1. Pt₈Zn₄SiGe₃ (Cm): r2SCAN average nearest-neighbor distance around Si (CN = 6) 2.433 angstrom, average nearest-neighbor distance around Ge (CN = 6) 2.523 angstrom
2. W₃SiO₈ (C222): PBEsol average nearest-neighbor distance around Si (CN = 6) 1.792 angstrom
3. Sr₂Ni₄SiGe (P2₁/m): r2SCAN average nearest-neighbor distance around Si (CN = 6) 2.328 angstrom
4. PtPdNi2Si4 (Pm): r2SCAN average nearest-neighbor distance around Si (CN = 6) 2.431 angstrom